DFT results

formula & case & method & remark & segregation energy E$_{seg}$, referenced to the lowest-energy site in bulk Mo (negative means segregation is favorable) [eV] \\
\hline
interstitial O at the asymmetric 35.4° grain boundary (1 -4 1)/(-11 -4 5) (Σ27) in bcc Mo & site ranked 18 of 87 from the most stable by a learned potential, 0.79 solute atoms per nm² & r2SCAN & not checked against measurements; the solute changed the boundary's structure & -2.17 \\